compound, space group, system, theory, remark, result
tetragonal Fe4 Mo1 (1 0 1) surface, I4/m, 7.9 Å film, optPBE-vdW, doubtful, density of electronic states g(E) within roughly 0.2 eV on either side of the Fermi level 0.975 states/eV per atom; near-EF spin polarization -14.60 %; highest spin moment of any atom 2.560 Bohr magnetons
Ca3AuIn3Ge2, P-62m, "(10-10) surface, 12.7 Å film", DFT-PBEsol, -, density of electronic states g(E) within roughly 0.2 eV on either side of the Fermi level 0.355 states/eV per atom
hexagonal Pd1 Sb1 Sr1 (11-20) surface, P-6m2, 6.8 Å film, TASK, -, density of electronic states g(E) within roughly 0.2 eV on either side of the Fermi level 0.789 states/eV per atom
orthorhombic Au1 Ni1 Sn2, Pmmn, -, HSE03, -, density of electronic states g(E) within roughly 0.2 eV on either side of the Fermi level 0.363 states/eV per atom
tetragonal Hf2 Pt1 V1, P4/mmm, -, DFT-PBEsol, -, density of electronic states g(E) within roughly 0.2 eV on either side of the Fermi level 1.022 states/eV per atom; ⟨vF⟩ 3.581 10⁵ m/s
monoclinic Ag1 Al1 Cu1, P21/m, -, optPBE-vdW, -, density of electronic states g(E) within roughly 0.2 eV on either side of the Fermi level 0.268 states/eV per atom
tetragonal In1 Ru4 Sc5 (1 1 0) surface, P4/mmm, 4.5 Å film, DFT (LDA), doubtful, density of electronic states g(E) within roughly 0.2 eV on either side of the Fermi level 0.770 states/eV per atom
Cu1 Hf1 Pd2, -, "(100)-oriented film, about 8 Å thick ({110} on the underlying tetragonal axes)", vdW-DF3-opt2, -, density of electronic states g(E) within roughly 0.2 eV on either side of the Fermi level 0.843 states/eV per atom
Au2Ag3, R-3m, "(10-11) surface, 9.9 Å film", r2SCAN+SOC, -, density of electronic states g(E) within roughly 0.2 eV on either side of the Fermi level 0.301 states/eV per atom
tetragonal Ca1 Ga2 Pt2 (1 0 0) surface, I4/mmm, 4.1 Å film, r2SCAN+rVV10, doubtful, density of electronic states g(E) within roughly 0.2 eV on either side of the Fermi level 0.571 states/eV per atom
tetragonal Al5 Pt1 Rh4 (1 1 0) surface, P4/mmm, 8.3 Å film, HISS, -, density of electronic states g(E) within roughly 0.2 eV on either side of the Fermi level 0.259 states/eV per atom
orthorhombic Ni1 Ti1, Pnma, -, DFT-r2SCAN, -, density of electronic states g(E) within roughly 0.2 eV on either side of the Fermi level 0.765 states/eV per atom